Calculated properties

When eta-Fe3NNb3 in Fd-3m is calculated with DFT-r2SCAN, the density of electronic states at εF is 0.43 per eV per atom.
When MnNb3 in Immm is calculated with DFT-r2SCAN, the density of electronic states at εF is 0.93 per eV per atom.
We ran DFT-r2SCAN on NPdRuSr2 in P4/mmm and found that its density of electronic states at εF is 0.58 per eV per atom.
When CCl5Sc4 in C2/m is calculated with DFT-r2SCAN, the density of electronic states at εF is 0.40 per eV per atom.
When Al3CuSc3Sn2 in P-62m is calculated with DFT-r2SCAN, the density of electronic states at εF is 0.46 per eV per atom.
When NZnZr3 in Pm-3m is calculated with DFT-r2SCAN, the density of electronic states at εF is 0.45 per eV per atom.
We ran DFT-r2SCAN on Ca3Ni7Zn2 in R-3m and found that its density of electronic states at εF is 0.72 per eV per atom.
When MnGa2AsO8 in Cmmm is calculated with r2SCAN+U, the density of electronic states at εF is 0.37 per eV per atom.
When LaScY4 in C2/m is calculated with DFT-r2SCAN, the density of electronic states at εF is 1.17 per eV per atom.
We ran DFT-r2SCAN on AuGa3Sc2 in Pmm2 and found that its density of electronic states at εF is 0.51 per eV per atom.
We ran DFT-r2SCAN on Cu15Ge4 in I-43d and found that its density of electronic states at εF is 0.19 per eV per atom.
When Y2HfCo2 in Immm is calculated with DFT-r2SCAN, the density of electronic states at εF is 0.80 per eV per atom.
We ran DFT-r2SCAN on Ga3GeLa4 in Pmm2 and found that its density of electronic states at εF is 0.62 per eV per atom.
When Co2GaSr in P63/mmc is calculated with DFT-r2SCAN, the density of electronic states at εF is 0.34 per eV per atom.
We ran r2SCAN+rVV10 on AlBa2MgTe5 in Cmc21 and found that its density of electronic states at εF is 0.50 per eV per atom.
We ran DFT-r2SCAN on CaGaIn3Ir in Pmma and found that its density of electronic states at εF is 0.19 per eV per atom.
When InSn4V in P4/mcc is calculated with DFT-r2SCAN, the density of electronic states at εF is 0.43 per eV per atom.
We ran DFT-r2SCAN on V15MoFe4 in P4/mmm and found that its density of electronic states at εF is 0.90 per eV per atom.
When Cu3ScZn9 in C2/m is calculated with DFT-r2SCAN, the density of electronic states at εF is 0.39 per eV per atom.
When Mn4Si2Y in Cmmm is calculated with DFT-r2SCAN, the density of electronic states at εF is 0.33 per eV per atom.
When InTe3TlYb in Cmcm is calculated with r2SCAN+rVV10, the density of electronic states at εF is 0.47 per eV per atom.
When Al2MgPd4Y in R-3m is calculated with DFT-r2SCAN, the density of electronic states at εF is 0.41 per eV per atom.
When Au5Ca2Si in I4mm is calculated with DFT-r2SCAN, the density of electronic states at εF is 0.28 per eV per atom.
When Ge2Sn2Zr5 in Cmce is calculated with DFT-r2SCAN, the density of electronic states at εF is 0.62 per eV per atom.
We ran DFT-r2SCAN on AuIn5La6 in Immm and found that its density of electronic states at εF is 0.82 per eV per atom.
We ran DFT-r2SCAN on Ag5In6 in C2/m and found that its density of electronic states at εF is 0.34 per eV per atom.
We ran DFT-r2SCAN on BaPtSi3 in I4mm and found that its density of electronic states at εF is 0.33 per eV per atom.
When B2Mo3 in Immm is calculated with DFT-r2SCAN, the density of electronic states at εF is 0.48 per eV per atom.
We ran DFT-r2SCAN on Er3Pt in Pnma and found that its density of electronic states at εF is 0.92 per eV per atom.
We ran DFT-r2SCAN on AlCaIn in Pnma and found that its density of electronic states at εF is 0.30 per eV per atom.
We ran DFT-r2SCAN on As2Si2Zr5 in Cmce and found that its density of electronic states at εF is 0.31 per eV per atom.
We ran DFT-r2SCAN on IrTi2V in Ama2 and found that its density of electronic states at εF is 0.86 per eV per atom.